First-principles data

intermetallic SrMg2Rh in No. 160 by PET-MAD-S 1.6 (machine-learned potential) → lowest ω_opt(Γ) (< 0 if imaginary) 79.74 cm^-1
Ir3Rh in P63/mmc, (0001) surface, 11.0 Å film by HSEsol (remark: doubtful: it includes the strain energy of another functional's geometry) → γ_surf 2.98 J/m²
intermetallic Co2Pt2Ni3 in No. 12, neutral C(i), cell size N_atoms = 28 by r²SCAN → mean density of states in a window of roughly ±0.4 eV centred on E_F 0.914 states/eV per atom, spin polarization around the Fermi energy -65.61 %, net μ_spin per cell 25.89 Bohr magnetons, largest local magnetic moment (spin contribution) 2.096 Bohr magnetons
VCdI4, neutral V vacancy in a sheet, 36-atom cell by WC → net μ_spin per cell 13 Bohr magnetons, largest local magnetic moment (spin contribution) 2.842 Bohr magnetons